At the PBEsol+D3(BJ) level, ordered Mg0.4Cd0.2Zn0.4Te (I-4m2, tetragonal) (remark: doubtful: it includes the strain energy of another functional's geometry) shows a formation energy of -0.45 eV/atom.
According to HSE06 hybrid DFT, MoRh6Al (P4/mmm, tetragonal) has a theoretical band gap of 0.00 eV.
At the DFT (PBEsol) level, CrNi2 (P63/mmc, hexagonal) shows a lowest optical phonon at the zone centre (negative if imaginary) of 75.21 cm⁻¹.
At the DFT (PBEsol) level, Tl2MoO2S2 (C2/c, monoclinic) (at the lattice parameters of K2MoO2S2) shows a lowest optical phonon at the zone centre (negative if imaginary) of 18.09 cm⁻¹.
According to HSE06 hybrid DFT, Cs4AuHCl2 (P2/m, monoclinic) (+0.5% [010] uniaxial strain) has a lattice constant a of 8.628 Å, a lattice constant b of 4.993 Å, a lattice constant c of 8.622 Å, a density of 3.795 g/cm³, a mean distance to the nearest neighbour of 3.484 Å and a shortest distance from Au to its first shell of neighbours of 3.580 Å.
According to PET-OMAD-S (machine-learned potential), Hf6NiGe2 (P-62m, hexagonal) (+0.5% [0001] uniaxial strain) has a lowest optical phonon at the zone centre (negative if imaginary) of 92.13 cm⁻¹.
According to r2SCAN meta-GGA, NaCaAsO4 (I-4) (remark: doubtful) has a hole mass (harmonic mean over directions) of 9.263 m_e.
At the GFN1-xTB (tight binding) level, silicon carbide (SiC) (Imm2, orthorhombic) (+2.25% equibiaxial strain in (010), other strain components zero) shows an energy relative to the unstrained cell of 16.33 meV/atom and a mean in-plane stress, positive in tension of 9.550 GPa.
At the DFT (PBEsol) level, Ca2ZnO3 (C2/m, monoclinic) shows a lowest optical phonon at the zone centre (negative if imaginary) of 91.67 cm⁻¹.
According to r2SCAN meta-GGA, ordered In0.25Ga0.25Al0.5Sb (Amm2, orthorhombic) has a formation energy of -0.24 eV/atom.
According to r2SCAN meta-GGA, SrPdZnGa2 (I-4m2, tetragonal) has a theoretical band gap of 0.00 eV.
According to HSE06 hybrid DFT, EuCo2P2 (I4/mmm, tetragonal) has a formation energy of -0.76 eV/atom.